half-Heusler ZrPdGe; DFT-LDA; bulk elastic modulus: 154 GPa
BaPbF4 (P4/mmm, #123); PET-MAD-S 1.6 (machine-learned potential); bulk elastic modulus: 68 GPa
AuGaTe2 (I-42d); DFT (PBEsol); bulk elastic modulus: 55 GPa
TaPtGa (F-43m, #216); DFT (PBEsol); bulk elastic modulus: 194 GPa
Mg4GaSn (P4/mmm, #123); DFT (PBEsol); bulk elastic modulus: 43 GPa
Ti3N (P6322, #182); PET-OMat-S (machine-learned potential); bulk elastic modulus: 153 GPa
TiNiSb (P4/nmm, #129); SevenNet-l3i5 (machine-learned potential); bulk elastic modulus: 123 GPa
Ag3Cd2BiO6 (C2/m, #12); MACE-MPA-0 (machine-learned potential); bulk elastic modulus: 83 GPa
Ag5AuCu2 (I4/mmm); DFT (PBEsol); bulk elastic modulus: 135 GPa
BaCa3SbTe2Cl (Immm, #71); PET-MAD-S 1.6 (machine-learned potential); bulk elastic modulus: 32 GPa
MgGa2Ge (P4/mmm, #123); HSE06 hybrid DFT; bulk elastic modulus: 58 GPa
Ba2CaSiO (C2/m, #12); PET-OMAD-S (machine-learned potential); bulk elastic modulus: 42 GPa
V4WC4 (I4/m, #87); DFT (PBEsol); bulk elastic modulus: 287 GPa
LaHCl2 (R3m, #160); PET-MAD-S 1.6+D3(BJ) (machine-learned potential); bulk elastic modulus: 24 GPa
ReAlPb (I4mm); SOGGA; bulk elastic modulus: 150 GPa
Rh2Ni2Mg3In (Fmmm, #69); HSE06 hybrid DFT; bulk elastic modulus: 125 GPa